Calculated properties

compound & case & method & remark & Zr 3d5/2 core-level shift with respect to the substrate line [eV] \\
\hline
bare m-ZrO$_{2}$($\bar{1}$11) surface & surface Zr atom (bonded to 6 O, and to O of the adsorbate; 1.0 Å below the adsorbate-free surface's top heavy atom; one of 2 alike) beside intact adsorbed hexafluoroacetylacetone (enol), surface concentration Γ = 0.75 nm⁻² & PBEsol ΔSCF on r2SCAN+rVV10 geometries & its lab check passed, but had no case like this; at best metastable, as a reacted form is lower; less sure for a transition metal in a compound & 0.11 \\